{"formula": "amorphous In-Ga-O with In:Ga = 2:1", "case": "O atom (bonded to 2 In and 1 Ga; 3.93 Å from the defect) at interstitial H (charge -1; as a hydroxyl; nearest metals In at 2.1 Å, In at 2.4 Å, In at 2.4 Å, In at 2.7 Å and In at 2.8 Å)", "xc": "r²SCAN", "remark": "not checked against measurements; a learned potential made the glass; the structure isn't a minimum in HSE06; it may ionize in a larger cell; metals trap two of the electrons, and in HSE06 such forms are almost never as stable as charge +1; without the cell's charged background, about 0.2 eV higher per unit of positive charge; with the core hole its sign may differ", "initial-state contribution to the O 1s binding energy shift from the average over O atoms in the defect-free film [eV]": -0.42, "defect-induced initial-state shift in the O 1s binding energy of the same atom [eV]": 0.14}
{"formula": "amorphous Ga-Zn-O with Ga:Zn = 1:1", "case": "O atom (bonded to 2 Ga; to 2 Ga and 1 Zn without the defect; 3.23 Å from the defect) at an O vacancy (charge +2; the missing O was bonded to 2 Ga and 1 Zn; nearest metals Zn at 2.0 Å, Ga at 2.2 Å, Ga at 2.9 Å, Zn at 3.3 Å and Ga at 3.5 Å)", "xc": "r²SCAN", "remark": "not checked against measurements; a learned potential made the glass; without the cell's charged background, about 0.2 eV higher per unit of positive charge; with the core hole its sign may differ", "initial-state contribution to the O 1s binding energy shift from the average over O atoms in the defect-free film [eV]": -0.02, "defect-induced initial-state shift in the O 1s binding energy of the same atom [eV]": 0.50}
{"formula": "amorphous Ga-Zn-O with Ga:Zn = 2:1", "case": "O atom (bonded to 2 Ga and 1 Zn; 3.71 Å from the defect) at interstitial H (charge +1; as a hydroxyl; nearest metals Ga at 2.4 Å, Zn at 2.5 Å, Zn at 2.6 Å, Ga at 2.8 Å and Ga at 3.1 Å)", "xc": "r²SCAN", "remark": "not checked against measurements; a learned potential made the glass; without the cell's charged background, about 0.2 eV higher per unit of positive charge; with the core hole its sign may differ", "initial-state contribution to the O 1s binding energy shift from the average over O atoms in the defect-free film [eV]": 0.25, "defect-induced initial-state shift in the O 1s binding energy of the same atom [eV]": 0.39}